According to r2SCAN+rVV10, single-layer AlGaS2Se with the α-In2Se3 structure, layer sequence S–Al–Se–Ga–S from the bottom (homogeneous switching, fixed lattice constants, start: fourfold cation beneath, sixfold above, s = all-atom path length, polar state with fourfold cation beneath) (remark: not checked against measurements) has an electrostatic potential step ΔV at path length s = 2.49 Å (upper minus lower vacuum) of 0.41 V, an electrostatic potential step ΔV at path length s = 2.82 Å (upper minus lower vacuum) of 0.89 V, an electrostatic potential step ΔV at path length s = 3.16 Å (upper minus lower vacuum) of 1.23 V, an electrostatic potential step ΔV at path length s = 3.57 Å (upper minus lower vacuum) of 1.53 V, an electrostatic potential step ΔV at path length s = 3.92 Å (upper minus lower vacuum) of 1.70 V and an electrostatic potential step ΔV at path length s = 4.25 Å (upper minus lower vacuum) of 1.79 V.

According to r2SCAN + T-matrix and Boltzmann transport, P_O in bixbyite In2O3 in Ia-3 (q = +3, off-site relaxation to a geometry resembling P_i + neighboring vacancy, w/o free-carrier scattering) (remark: this method missed its lab check on dopants that give free carriers; the defect's scattering is probably a little low) has a phonon thermal conductivity at 300 K and a defect density of 1 × 10¹⁷ cm⁻³ of 13.4 W/(m K), a κ_lat(300 K) at a defect concentration of 1×10¹⁸ cm⁻³ of 13.2 W/(m K), a lattice thermal conductivity at 300 K for a defect concentration of 1 × 10¹⁹ cm⁻³ of 11.8 W/(m K) and a lattice heat conductivity for 1 × 10²⁰ defects per cubic centimetre at 300 K of 7.50 W/(m K).

According to DFT (r2SCAN), a Zn atom (bonded to 4 O; 3.40 Å from the defect) at an O vacancy (charge 0; the missing O was bonded to 2 Ga and 1 Zn; nearest metals Ga at 1.6 Å, Ga at 1.8 Å, Zn at 2.5 Å, Zn at 3.0 Å and Zn at 3.4 Å) in a-GaZnO (Ga:Zn = 1:5) (remark: such values missed their lab check; a learned potential made the glass) has a nuclear quadrupole coupling constant C_Q of ⁶⁷Zn of 25.7 MHz and an EFG asymmetry parameter η of 0.85.

At the rev-vdW-DF2 level, an ordered monolayer of the carboxylic acid C9H18O2 (R-COOH → RCOO* + ½ H2, R = octyl) on bare Al(111) (4.15 molecules per nm², 2 per cell) (remark: this kind of calculation missed its lab check; such changes were mostly too negative; a thicker slab binds a little more weakly) shows a change in work function after coating (Δφ) of -1.65 eV.

According to DFT (r2SCAN), interstitial N at the metastable form of the coincidence interface of NiAl(110) with N-terminated wurtzite AlN(000-1) (one solute per 0.93 nm² of interface, lattice-matched at 8:11 surface cells with a 12.4° twist, mismatch strain of 3.7% and -2.7% taken up by AlN) (remark: this method missed its lab check; an idealized interface, with no sites tried inside the AlN; the clean interface may be only metastable; may depend strongly on the coverage; the conductor would break within itself first; the fracture surfaces are metastable; includes a transfer of charge that parted faces wouldn't have) has a Rice-Wang ΔW_sep per solute, solute retained on the cleaved AlN surface (< 0 embrittling) of 0.27 eV and a W_sep(segregated) − W_sep(clean) per unit area, solute on the AlN fracture surface of 0.05 J/m^2.

According to rev-vdW-DF2, the reaction PtCl2(CO)2* → PtCl2(CO)* + CO* on Si-terminated PtSi(011) (axes b < a < c) precovered with 3.8 N(CH3)2 per nm² (simulation cell of 1.58 nm² in the surface plane) (remark: this method missed its lab check on clean surfaces' barriers; any barrier to entering the layer is left out; DFT didn't follow the whole path) has a transition-state level on the energy profile, with the gas-phase reactant as zero of -0.44 eV.

According to r2SCAN+rVV10, an unsupported w-ZnO(11-20) film (P6_3mc, 10 cation layers) (1 O per face in a 29 Å² surface unit cell, each replaced with 2 Cl) (remark: not checked against measurements) has a surface stress fxx (x along the 5.20 Å cell edge, tensile > 0) of -2.36 N/m, a surface stress perpendicular to the 5.20 Å cell edge (tensile positive) of -1.33 N/m and a shear surface stress abs(f12) (axis 1 along the 5.20 Å lattice vector) of 0.01 N/m.

At the harmonic transition-state theory on optB88-vdW//rev-vdW-DF2 level, the reaction SiH3Cl* → SiH3* + Cl* on Si-terminated NbSi2(10-12) precovered with 5.2 I per nm² (1.53 nm² cell) (remark: the same calculation in rev-vdW-DF2 missed its lab check on clean surfaces' barriers; the layer rearranges into a higher form than its reference, and a lower one may exist; an adsorbed state may be short-lived; the saddle has no imaginary mode on a rigid slab; the surface itself rearranges) shows a log10 of the reverse rate coefficient in s⁻¹ per surface site at 300 °C, for unit coverages of the reacting species of 2.0.

At the HSE06 on r2SCAN geometries level, an O atom (bonded to 1 Ga and 2 Zn; 3.74 Å from the defect) at an O vacancy (charge +2; the missing O was bonded to 1 Ga and 3 Zn; nearest metals Zn at 2.3 Å, Zn at 2.4 Å, Zn at 2.7 Å, Ga at 3.0 Å and Ga at 3.5 Å) in a-GaZnO (Ga:Zn = 1:2) (remark: such values missed their lab check; a learned potential made the glass) shows a nuclear quadrupole coupling constant C_Q of ¹⁷O of -5.63 MHz.

According to DD-PBE0 on HSE06 geometries, Ni_Si in zinc blende Si0.5Ge0.5 in F-43m (an ordered alloy, charge -1, spin 1/2, about Cs symmetry, nucleus: Si with 4 Ge at 2.40 to 2.42 Å, 3.74 Å from the atom with the most spin, mean of 2 alike) (remark: not the lowest state that a search found; not HSE06's ground state; the isotropic part lacks core polarization) has an isotropic part of the ²⁹Si hyperfine tensor of -16.1 MHz and a ²⁹Si dipolar hyperfine coupling T (A∥ = a_iso + 2T) of -2.16 MHz.

According to rev-vdW-DF2//r2SCAN+rVV10, the ligand transfer Cl* + Sn(acac)2 → acac* + SnCl(acac), which hands acac to a top Cu atom (originally bonded to 3 Cl) on (110) surface of CuCl (lateral cell area of 1.60 nm²) (remark: r2SCAN+rVV10 missed its lab check on barriers; a higher saddle may lie on the way; a lower path may exist; the saddle may be that of another motion; the whole slab distorted, so it may not be the real surface) has a forward activation barrier starting from the adsorbed reactant of 1.31 eV, a transition state energy with respect to the separated reactants of 0.29 eV and an ETS − E_products(ads) of 0.64 eV.

According to LAK on r2SCAN geometries, an In atom (neighbours O at 2.12, 2.17, 2.17, 2.21 and 2.36 Å; H at 1.92 Å; nearest metal In at 3.14 Å; 1.92 Å from the defect) at an O vacancy holding one H (charge +1; as H on metal; the missing O was bonded to 3 In and 1 Zn; nearest metals In at 2.1 Å, In at 2.2 Å, Zn at 2.6 Å, In at 2.7 Å and Zn at 2.9 Å) in amorphous In-Ga-Zn oxide (In:Ga:Zn = 3:1:1) (remark: such values missed their lab check, which had only other elements; a learned potential made the glass) has a ¹¹⁵In C_Q of -76 MHz and an EFG asymmetry parameter η of 0.54.

At the DFT (r2SCAN) level, V_O with added S near the a-HfO2/a-SiO2 interface (0.3 Å deep in a-HfO2, measured from interface 1) (remark: one site in one model; a lower structure may be missing; includes a wider rearrangement of the stack; an unsure charge correction; not checked against measurements) shows a S binding energy with EF at the valence band edge of a-HfO2 (free-atom reference, positive = bound) of 2.43 eV.

At the DFT (r2SCAN) level, aluminum-doped Hf0.25Zr0.75O2 in the polar Pca2_1 phase, Al on 6.25% of cation sites with compensating V_O on 1.56% of O sites (σ = 0, Zr23Hf7Al2O63 SQS (one configuration), monodomain, direction 1 = longest axis, direction 3 = +P defined from the fluorite structure) (remark: not checked against measurements; functionals disagree widely) shows a piezoelectric modulus d33 of -1.1 pm/V and an effective piezoelectric coefficient d33,f of a clamped film along c of -2.99 pm/V.

At the DFT (r2SCAN) level, an O_i-O_i pair in ordered Hf0.5Zr0.5O2 in Pc (polar orthorhombic phase, Hf and Zr in alternate (001) planes, charge +2, at a 3-fold site of O, C1 symmetry, atom: the O with the 2nd shortest nearest-neighbour distance of the defect's 3, with 1 O, 1 Hf and 1 Zr as neighbours) (remark: the structure may be metastable in r2SCAN) shows an on-site force constant along the stiffest axis (all other atoms fixed) of 27.6 eV/Å², an on-site force constant along the intermediate principal axis (all other atoms fixed) of 25.6 eV/Å² and a self-force constant along the softest principal axis with the rest of the lattice frozen of 5.76 eV/Å².

At the rev-vdW-DF2//r2SCAN+rVV10 level, the reaction Zr(N2H4)2* + 4 F* → ZrF4(N2H4)2(g) at the added Zr atom (originally bonded to 6 F) on β-ZrF4(100) with one ZrF4 adunit (lateral cell area of 1.54 nm²) (remark: not checked against measurements; a state may be metastable) shows a desorption energy of the etching product of 2.67 eV.

At the rev-vdW-DF2 level, a parallel bilayer of CdI2-type ZnBr2 on SnS2 in AbC CaB stacking (sites labeled bottom to top, uppercase for anions and lowercase for cations, strained to the same lattice parameter) (remark: not checked against measurements; sensitive to the choice of valence shells) shows an E − E(AbC AbC) of 63.30 meV per unit cell and a spacing of the atomic planes bounding the van der Waals gap of 3.745 Å.

At the r2SCAN on r2SCAN+rVV10 geometries level, an isolated HfO2(011) slab of 5 cation layers cleaved from the bulk polar orthorhombic Pmn21 phase (top and bottom surfaces each with 2 O swapped for as many NH per 43 Å², Miller indices of the 3.4 × 5.1 × 3.8 Å cell) (remark: not checked against measurements; includes the effect of the field from its faces' net charge; it may have no barrier to the lower form; only metastable) shows a surface excess energy per unit area, averaged over the top and bottom surfaces and referenced to the crystal and free NH3 and H2O at 0 K of 2.437 J/m^2 and an energy with respect to the bulk monoclinic (P21/c) phase and isolated NH3 and H2O molecules at 0 K of 785.9 meV per cation.

At the DFT-PBEsol level, a Nb adatom on Rh(100) (remark: the same calculation in r2SCAN+rVV10 missed its lab check on metal adatoms; the adatom is metastable, as it's lower once it enters or rearranges the surface) shows an adatom binding energy relative to the free atom (negative = bound) of -8.316 eV.

At the rev-vdW-DF2//r2SCAN+rVV10 level, RuO4 adsorbed on the hydroxylated (010) surface of β-Ga2O3 bearing 5.8 terminal OH/nm² and 5.8 bridging OH/nm² (molecularly adsorbed at 0.73 per nm²) (remark: not checked against measurements) shows an adsorption energy (negative if bound) of -0.51 eV.

According to HSE06 ΔSCF on r2SCAN+rVV10 geometries, a Cl atom (bonded to Si; Cl-Si 2.13 Å) of intact adsorbed SiCl4 on Si(100)-(2×1), with one NH2 and one H on each dimer, and every NH2 on the same side of the row (coverage 0.85 per nm²) (remark: its lab check passed, but had no case like this) has a Cl 2p3/2 core ionization energy (relative to the vacuum level of the surface with no adsorbate, calibrated using one experimental peak) of 203.14 eV.

At the r2SCAN+rVV10 level, TaCl5 adsorption on fluorinated rutile-phase TiO2(110) (5.2 F_t and 5.2 F_br per nm²) (molecularly adsorbed at 0.87 per nm²) (remark: not checked against measurements; depends on the slab's thickness; the surface is metastable, as it has a lower form) shows an adsorption energy (negative if bound) of -0.74 eV.

According to DFT (r2SCAN), an O atom (bonded to 2 In and 2 Zn; 3.12 Å from the defect) at interstitial H (charge +1; as a hydroxyl; nearest metals Zn at 2.2 Å, Zn at 2.5 Å, In at 2.7 Å, In at 2.8 Å and Zn at 2.8 Å) in a-InZnO (In:Zn = 1:3) (remark: not checked against measurements; a learned potential made the glass; without the cell's charged background, about 0.2 eV higher per unit of positive charge; with the core hole its sign may differ) has an initial-state contribution to the O 1s binding energy shift from the average over O atoms in the defect-free film of 0.35 eV and an initial-state oxygen 1s core-electron binding energy minus that of the same atom without the defect of 0.12 eV.

At the DFT (r2SCAN) level, a near-interface Si dangling bond backed by three N, Si3N4 on the polar faces of Al0.25Ga0.75N (1.0 Å into the amorphous Si3N4 from interface 2, the N face, (000-1), of Al0.25Ga0.75N against Si3N4, total charge 0, reaction: Si-H + HCl → Si-Cl + H2) (remark: one path at one site in one model; only H's modes are counted; not checked against measurements) shows a forward-barrier shift from zero-point motion with hydrogen of -0.056 eV, a ZPE correction to the forward barrier (D) of -0.040 eV, a ΔE_ZPE,rev (H) of -0.050 eV, a zero-point contribution to the barrier of the back reaction with deuterium of -0.035 eV, a ΔE_ZPE (reaction, H) of -0.007 eV and a ΔZPE of reaction for D of -0.005 eV.

According to r2SCAN on r2SCAN+rVV10 geometries, a surface Si atom (bonded to 3 N and H; 0.4 Å below the adsorbate-free surface's top heavy atom) beside intact adsorbed B2H6 on bare β-Si3N4(0001) (coverage 0.67 per nm²) (remark: the surface is metastable, as it has a lower form; at best metastable, as a reacted form is lower) has a Q_Bader of Si (ground state) of 2.97 e and a net Bader charge of the core-ionized silicon atom, core-hole charge included of 2.74 e.

According to harmonic transition-state theory on RPBE//rev-vdW-DF2, BH3(ads) → BH2(ads) + H(ads) on Me-amd-precovered (3.1 nm⁻²) Ru(0001) (1.59 nm² cell, Me-amd: N,N'-dimethylacetamidinate) has a log10 of the rate constant of the forward reaction in s⁻¹ at 200 °C of 11.7, a log10 of the rate constant of the forward reaction in s⁻¹ at 300 °C of 12.0, a log10 of the rate constant of the forward reaction in s⁻¹ at 400 °C of 12.2 and a log10 of the reverse rate coefficient in s⁻¹ per surface site at 300 °C, for unit coverages of the reacting species of 11.2.

At the binary-encounter-Bethe (BEB) theory on G0W0 levels//ωB97X-D3(BJ) level, gaseous SiHClI2 (name: chlorodiiodosilane) (remark: not checked against measurements) shows an electron ionization (EI) cross-section peak energy of 58 eV.

According to HSE06 + transition-state theory with a kT/h prefactor, a near-interface Ga dangling bond backed by three N, SiO2 on the polar faces of GaN (0.7 Å into the GaN from interface 1, the Ga face, (0001), of GaN against SiO2, total charge 0, reaction: among the atoms of Ga-H + H′2, a step that breaks Ga-O, Ga-H and H-H and forms Ga-H and H-H) (remark: one path at one site in one model; a more direct path may be much lower; not checked against measurements) has a base-10 logarithm of the zero-point-corrected forward rate in s⁻¹ at 125 °C of 2.0 and a base-10 logarithm of the zero-point-corrected forward rate in s⁻¹ at 400 °C of 6.7.

According to DFT (r2SCAN), a Ga atom (bonded to 5 O at 1.86 to 2.07 Å) in amorphous In-Ga-Zn oxide (In:Ga:Zn = 2:3:1) (defect-free, quenched sample 6) (remark: such values missed their lab check; a learned potential made the glass) has a C_Q(⁷¹Ga) of 12.0 MHz and an EFG asymmetry parameter η of 0.45.

At the PBEsol ΔSCF on r2SCAN geometries level, Hf on Al's site next to Si on Al's site in α-Al2O3 in R-3c (charge 0, atom: Si with 3 O at 1.72 Å, part of the defect) (remark: such values missed their lab check; the frozen core may make Si's shifts 10 to 20% too large) shows a Si 2p binding energy minus that of silicon substituting for aluminum in charge state +1 of -2.81 eV.

According to r2SCAN+rVV10, polar orthorhombic (Pca21) HfO2 with Tb on 12.5% of the cation sites and compensating vacancies on 3.12% of the O sites (stress-free, one quasi-random Hf28Tb4O62 cell, uniform polarization reversal through the tetragonal structure) (remark: 4f levels left out) has a volume per cation site at the transition state of 33.85 Å^3 and a calculated band gap (at the transition state) of 4.45 eV.

At the binary-encounter-Bethe (BEB) theory on G0W0 levels//ωB97X-D3(BJ) level, gaseous InMe(CF3) (name: methyl(trifluoromethyl)indium) (remark: not checked against measurements) shows an electron-impact ionisation rate coefficient for Maxwellian electrons at kT = 2 eV of 3.6e-16 m³/s, an electron-impact ionisation rate coefficient for Maxwellian electrons at kT = 3 eV of 2.4e-15 m³/s, an electron-impact ionisation rate coefficient for Maxwellian electrons at kT = 5 eV of 1.4e-14 m³/s and an electron-impact ionisation rate coefficient for Maxwellian electrons at kT = 10 eV of 7.4e-14 m³/s.